Computed values

Within DFT-r2SCAN, Sr₂PtZn₃Ge₄ (strontium platinum zinc germanide) (space group P4̄m2) is found to have an average DOS within approximately ±0.4 eV of the Fermi level of 0.336 states/eV per atom.